amorphous InGaZnO4 (cooled at 3 K/ps), O atom (of a hydroxyl; neighbours Ga at 1.92 Å (which has 5 O), In at 2.18 Å (5 O); H at 0.971 Å; 0.97 Å from the defect) at interstitial H (charge -1; as a hydroxyl; nearest metals Ga at 2.4 Å, In at 2.7 Å, Ga at 2.7 Å, In at 2.9 Å and Ga at 3.2 Å)
functional: HSE06 ΔSCF on r2SCAN geometries
remark: a learned potential made the glass; it may ionize in a larger cell; metals trap two of the electrons, and in HSE06 such forms are almost never as stable as charge +1; without the cell's charged background, about 0.2 eV higher per unit of positive charge
O 1s core-level binding energy shift relative to the O average in the defect-free film: 1.22 eV

a-SiO₂ with OH coverage of 4.1 nm⁻², O atom (in C8H11O2Si; bonded to C and Si; accepting an H bond from O) of the adsorbed product of the step O-H* + SiPh(OMe)3 → O-SiPh(OMe)2* + MeOH, adsorbed at an areal density of 0.69/nm²
functional: r2SCAN ΔSCF on r2SCAN+rVV10 geometries
remark: not checked against measurements; one small patch, and a learned potential made the glass; the surface is metastable, as it has a lower form; the product may have lower forms
core-level O 1s binding-energy shift (relative to O bonded to C and Si in gaseous SiPh(OMe)3): 0.58 eV
initial-state part of the O 1s shift (relative to O bonded to C and Si in gaseous SiPh(OMe)3): 1.29 eV
final-state (screening) part of the O 1s shift (relative to O bonded to C and Si in gaseous SiPh(OMe)3): -0.71 eV